First-principles data

LiSiSe2 (P-1) by r²SCAN → Bader volume averaged over Li sites 4.1 Å³, Bader volume averaged over Si sites 10.8 Å³, Bader volume averaged over Se sites 37.9 Å³
Y5SbTe4 (I4/mmm) by r2SCAN+rVV10 → interband contribution to ε_2 at 0.5 eV 30, interband contribution to ε_2 at 0.75 eV 14, interband contribution to ε_2 at 1 eV 9.1, interband contribution to ε_2 at 1.25 eV 9.6, interband contribution to ε_2 at 1.5 eV 8.2, interband contribution to ε_2 at 2 eV 4.2
RaPb4Se5 (Immm) by r2SCAN+rVV10 → electric field gradient V_zz at Ra -21.6 ×10²¹ V/m², η_Q(Ra) 0.76
FePd3Zn2 (P4/mmm) by r²SCAN → logarithmic derivative of the magnetic moment with respect to volume 0.28, hydrostatic bulk modulus 165 GPa
β-iron(II) selenide (P4/nmm) by r2SCAN+rVV10 → nearest-neighbour bond length d(Fe–Se) 2.42 Å
vanadium(III) metaphosphate (Cc) by r2SCAN+U → m_e* along c 11 mₑ, electron effective mass m_e* along the b direction 30 mₑ
Ba20Al5Ru7O44 (Pm) by HSE06 → calculated energy band gap 0.00 eV
K3Cu8Te2S4 (C2/m) by r²SCAN → elastic tensor component C11 56.1 GPa, elastic tensor component C12 26.2 GPa, elastic tensor component C13 31.2 GPa, elastic tensor component C22 94.8 GPa, elastic tensor component C23 27.1 GPa, elastic tensor component C33 81.5 GPa
CuAlAsO (P4/nmm) by r²SCAN → wavelength of the reflectance dip 620 nm, reflectance at the dip minimum 48 %
Ba5Ga3Al2Sn (P-6m2) by r²SCAN → Bader volume averaged over Ba sites 31.8 Å³, Bader volume averaged over Ga sites 27.0 Å³, Bader volume averaged over Al sites 27.9 Å³, Bader volume averaged over Sn sites 63.5 Å³
TaSe4Cl6 (P-1) by r2SCAN+rVV10 shifted to the HSE06 gap → calculated energy difference ΔE (absorption onset minus band gap) 0.52 eV, energy at which direct absorption first reaches 10 per micrometre 2.64 eV, α_dir(589 nm) 1.3 per μm, theoretical maximum power conversion efficiency of a 0.5 μm thick solar cell from direct absorption 13.9 %
CrMn4Co3 (P4/mmm) by r²SCAN → nearest-neighbour bond length d(Mn–Co) 2.46 Å, nearest-neighbour bond length d(Cr–Mn) 2.57 Å